Simulation summary

crystal; symmetry; case; theory; result
Ag1 La1 O1 S1; No. 129; CB electrons; HSE06+SOC; "thermopower at 900 K for a doping level of 1e+18 cm⁻³ -516 uV/K; thermopower at 900 K for a doping level of 1e+19 cm⁻³ -320 uV/K; thermopower at 900 K for a doping level of 1e+20 cm⁻³ -144 uV/K"
As2 O9 Zr2; No. 12; CB electrons; HSE06+SOC; "thermopower at 900 K for a doping level of 1e+18 cm⁻³ -848 uV/K; thermopower at 900 K for a doping level of 1e+19 cm⁻³ -650 uV/K; thermopower at 900 K for a doping level of 1e+20 cm⁻³ -451 uV/K; thermopower at 900 K for a doping level of 1e+21 cm⁻³ -253 uV/K"